r²SCAN run on Ca2CoGa4Ge2 (I4/mmm) finished: unscreened plasma energy of free electrons = 3.17 eV, least unscreened plasma energy over polarisations = 1.45 eV, lowest plasmon = 14.50 eV, sunlight absorbed by an opaque piece = 47 %, daylight through a 10 nm film = 24 %, width of hyperbolic range = 0.00 eV
r²SCAN run on Y2Ni2In (P4/mbm) finished: colour CIELAB (L*) = 79, colour CIELAB (a*) = 2, colour CIELAB (b*) = 2, colour CIELAB (C*) = 3
r²SCAN run on Cs2NbBrCl6 (P-1) finished: r2SCAN gap without the coupling = 0.94 eV
r²SCAN run on YNiIn4 (Cmcm) finished: colour CIELAB (L*) = 83, colour CIELAB (a*) = 0.00, colour CIELAB (b*) = 1, colour CIELAB (C*) = 1